{"formula": "antifluorite Mg2Si", "case": "Sb atom occupying a Si lattice site (Sb_Si), 1 in 16", "xc": "optB88-vdW", "remark": "doubtful: it includes the strain energy of another functional's geometry", "substitution energy [eV]": -0.32}
{"formula": "Si5CGe4", "sg": "#82", "xc": "r2SCAN", "mean electron mass [electron masses]": 0.27}
{"formula": "CsTiSeS2", "sg": "#2", "xc": "PBEsol", "calculated band gap [eV]": 0.79}
{"formula": "ruthenium iodide (RuI3)", "sg": "#162", "case": "neutral I antisite on the Ru site (I_Ru), 24-atom cell, I-rich", "xc": "r2SCAN+D3(BJ)", "remark": "doubtful: the reference from which the result counts may be unsound", "defect formation energy [eV]": 0.24}
{"formula": "Pd4Au3Al intermetallic", "sg": "#139", "case": "(100) surface plane, 6.1 Å film", "xc": "WC", "work function [eV]": 5.06}
{"formula": "ZnAl2Se3Te", "sg": "#1", "case": "Ag atom occupying a Zn lattice site (Ag_Zn), 1 in 5", "xc": "rMS-RPBEl", "remark": "doubtful: it includes the strain energy of another functional's geometry", "substitution energy [eV]": 1.62}
{"formula": "GaAl2P2Sb", "sg": "Imm2", "case": "Bi substituting for Sb, 1 in 5", "xc": "r2SCAN", "calculated widest gap near the Fermi level [eV]": 1.000, "calculated gap between filled and empty levels [eV]": 1.000}
{"formula": "cesium copper selenide (CsCuSe)", "sg": "#63", "xc": "r2SCAN+rVV10+SOC", "calculated band gap [eV]": 1.83}